Computed values

1. orthorhombic K$_{3}$AgAu$_{3}$ (Cmcm): r2SCAN ω$_{p}$,mid/ω$_{p}$,max (principal values) 0.66, solar-weighted absorptance of a planar surface 52 %, LSPR quality factor −ε′/ε″ (λ = 1064 nm) 0.78, 1064 nm reflectivity 56 %, reflectance difference between polarizations at 1064 nm 53 points
2. orthorhombic BaMg$_{2}$Bi$_{2}$(201) (Pnma): r2SCAN specific surface energy 0.51 J m-2
3. trigonal KBaCu$_{2}$Sb$_{2}$ (P-3m1): r2SCAN+rVV10 incompressibility 40 GPa
4. tetragonal CoNi$_{2}$Pt (P4/mmm): r2SCAN site magnetic moment (max.) 2.11 μB, magnetization 0.98 T, absolute spin polarisation at the Fermi level 65 %, energy by which FM order is favored over the best competing order 80 meV per magnetic atom
5. tetragonal GeB$_{5}$As$_{4}$ (I-4): r2SCAN rigidity modulus 109 GPa, E-modulus 258 GPa
6. hexagonal VC (vanadium carbide) (P6$_{3}$/mmc): r2SCAN+rVV10 incompressibility 325 GPa
7. orthorhombic CsLiMg$_{3}$Bi$_{2}$Se(100) (Aem2): r2SCAN+rVV10 IP 2.42 eV
8. triclinic Ta$_{2}$V$_{4}$O$_{9}$ (P-1): r2SCAN+U Λ$_{50}$ (r2SCAN+U phonon BTE, 300 K) 82.2 nm, r2SCAN+U BTE 4ph share of heat-carrying phonon scattering at room temperature 3.5 %, ratio of polycrystalline (50 nm grains) to single-crystal lattice thermal conductivity at room temperature in r2SCAN+U 43 %
9. Nb5As4Se (P-6m2), spin-orbit: if heavy: r2SCAN r2SCAN electron-phonon resistivity at room temperature in the lowest-resistivity direction, including any SOC correction 21.39 micro-ohm cm, maximum-to-minimum directional resistivity ratio from r2SCAN with any spin-orbit coupling correction 1.45, Ziman resistivity ρ$_{e}$-ph at T = 77 K (r²SCAN plus SOC correction, if any) 3.32 micro-ohm cm, d ln ρ$_{e}$-ph/dT at room temperature (r2SCAN, SOC-corrected where applicable) 0.377 % per K, electron Drude lifetime τ$_{D}$ at room temperature from r2SCAN, with spin–orbit correction if any 26.8 fs, ω$_{p}$ (r2SCAN + SOC correction, if any) 2.61 eV
10. hexagonal LaPr$_{6}$Pd (P-6m2): r2SCAN (remark: 4f moments left out; the magnetic order is undecided) net spin moment 0.00 Bohr magnetons per atom
11. h-boron nitride (P6$_{3}$/mmc): r2SCAN+rVV10 highest principal lattice thermal conductivity (LTC) at room temperature from an r2SCAN phonon BTE calculation 286.99 W/m·K
12. AlZr8N7 (P63/mmc): r2SCAN volumetric mass density 6.75 g/cm3, decomposition energy ΔE$_{d}$ (compound minus competing phases) 20 meV per atom, cohesive energy (E$_{coh}$) 6.92 eV per atom, N(E$_{F}$) 0.23 per eV per atom
13. tetragonal InBi (indium bismuthide) (P4/nmm): r2SCAN lowest principal value of ρ$_{e}$-ph at room temperature from the r2SCAN functional 41.37 micro-ohm cm, ratio of the largest to the smallest principal resistivity calculated with r2SCAN 1.87, ρ$_{ph}$(77 K) from Ziman's formula with r2SCAN 11.35 micro-ohm cm, phonon-limited temperature coefficient of resistivity α (r2SCAN, 300 K) 0.339 % per K, r2SCAN Drude scattering time τ at room temperature 9.3 fs, r2SCAN plasma frequency 3.27 eV
14. orthorhombic NH$_{4}$In$_{4}$Br$_{5}$ (Cmm2): r2SCAN+rVV10 theoretical E$_{g}$^dir 1.83 eV
15. orthorhombic YTc$_{5}$Si (Amm2): r2SCAN mean atomic volume 16.8 Å³/atom
16. Li2I3 (C2/m): r2SCAN+D4 volumetric mass density 4.30 g/cm3, decomposition energy ΔE$_{d}$ (compound minus competing phases) 29 meV per atom